Calculated properties

Sn2BiLiSe4 (P2/m); r2SCAN+rVV10; electrons per atom (filled shells, Se 4p) 4.6; band centre from the Fermi level (filled shells, Se 4p) -3.09 eV
Co2Ni4Ga2C (P4/mmm); r2SCAN meta-GGA; field gradient Vzz (Co) 0.73 ×10²¹ V/m²; field gradient's asymmetry (Co) 0.85; quadrupole coupling size (Co) 7.43 MHz; highest NQR line (Co) 1.47 MHz; field gradient Vzz (Ga) -0.54 ×10²¹ V/m²; field gradient's asymmetry (Ga) 0.53